Computed values

With hybrid DFT (HSE06), we obtain for V_Y in non-crystalline Y40O60 (remark: this method missed its lab check; a learned potential made the glass) a σ of the vertical level E − E_V over sites, q = -2 → -3 of 0.65 eV and a σ of the vertical level E − E_V over sites, q = -3 → -2 of 0.05 eV.